Calculated properties

monoclinic KRbY2Cd2As4 (No. 8) (-1.5% biaxial strain in the (001) plane) was studied in PET-OMAD-S+D3(BJ) (machine-learned potential), where its E_strain equals 3.003 meV per atom and its mean in-plane stress σ∥ (positive = tensile) equals -1.335 GPa.
Within PET-OMat-S (machine-learned potential), tetragonal MgAl2ZrO6 (No. 121) (at 5 GPa) is found to have an atomic volume of 9.4 A^3/atom.
YScFe2O6 (P-3m1) was studied in MACE-MPA-0 (machine-learned potential), where its atomic volume equals 12.5 A^3/atom.
monoclinic ordered Ga0.5Al0.5N (No. 8) (-1.2% biaxial strain in the (100) plane) was studied in GGA-PBE, where its CBM effective mass equals 0.24 m_e.
Al2PAs (P-4m2) was studied in PET-OMat-S (machine-learned potential), where its bulk modulus equals 74 GPa.
monoclinic Ga5PAs3Sb (No. 8) was studied in r²SCAN, where its ⟨d⟩ from the Ga site to its 4 NNs equals 2.477 Å.
Within PBE+D3(BJ), hexagonal ordered GaSe0.5S0.5 (No. 187) (P-6m2 order with 33% unlike pairs) is found to have an atomic volume of 23.1 A^3/atom.
Within GGA-PBEsol, hexagonal K6CO (No. 187) is found to have an atomic volume of 29.5 A^3/atom.
Within GGA-PBEsol, orthorhombic MnFePd2 (No. 47) is found to have a ρ of 9.963 g/cm^3, a ⟨dNN⟩ of 2.646 Å, a lattice parameter a of 2.721 Å, a unit-cell edge length b of 3.649 Å, a c-axis lattice parameter of 5.432 Å and a ⟨d⟩ from the Pd site to its 12 NNs of 2.673 Å.
Within PET-MAD-S 1.6 (machine-learned potential), cubic TiAl3N4 (No. 215) (remark: without LO-TO splitting) is found to have an ω_max(Γ) of 744 cm-1.
tetragonal SrCuZnGe2 (No. 119) (+1.5% biaxial strain in the (001) plane) was studied in PET-MAD-S 1.6 (machine-learned potential), where its atomic volume equals 19.5 A^3/atom.
Within GGA-PBEsol, tetragonal BaSrTi2O6 (No. 123) (-1% uniaxial strain along [001]) is found to have an atomic volume of 12.1 A^3/atom.
Within optB88-vdW, orthorhombic ordered Sn0.5Ge0.5Te (No. 31) (+1.6% biaxial strain in the (010) plane, other dimensions held) is found to have an E_strain of 3.438 meV per atom and a mean in-plane stress σ∥ (positive = tensile) of 1.046 GPa.
Within SevenNet-l3i5 (machine-learned potential), CoNiB2 (Amm2) is found to have a formation enthalpy of -0.31 eV per atom.
orthorhombic ordered GaP0.5As0.5 (No. 31) (+1% biaxial strain in the (001) plane) was studied in GW (G₀W₀@PBE), where its theoretical lowest direct bandgap equals 1.732 eV. Experiment gives GaP0.5As0.5 (alloy, F-43m) a smallest direct gap of 2.04 eV (polycrystal, 1e+17 carriers per cm³, 300 K, electroreflectance).
orthorhombic Ga2AlP3 (No. 36) (+1.6% biaxial strain in the (100) plane) was studied in PET-OMat-S (machine-learned potential), where its atomic volume equals 21.4 A^3/atom.